DFT results

crystal  case  method  remark  net spin magnetic moment in charge state +1 [μB]  closest-neighbor bond length of the Cl atom, to Si, charge state +1 [angstrom]  IAO charge of the Cl atom, charge state +1 [e]
V_O+Cl near the SiO$_{2}$/Si$_{0.75}$Ge$_{0.25}$(001) interface, with the Si$_{0.75}$Ge$_{0.25}$ strained to Si  0.3 Å deep in Si$_{0.75}$Ge$_{0.25}$, measured from interface 1  HSE06  one site in one model  0.00  2.215  -0.10